{"compound": "rhombohedral Fe3Ta2V", "space_group": "R-3m", "system": "parallel spins", "method": "PBEsol+SOC", "theoretical E_gap [eV]": 0.0}